Computed values

## fourfold vacancy in ZrO2 at Δμ(O) = −1.7 eV
r²SCAN (Freysoldt) results
remark: Fermi level 2 eV below the conduction edge
formation energy (E_form): 3.61 eV

## fourfold-coordinated O adjacent to Ti and Mg in Y2O3 at Δμ(O) = −4 eV
r²SCAN (Freysoldt) results
remark: Fermi level 2 eV below the conduction edge
formation energy (E_form): 1.17 eV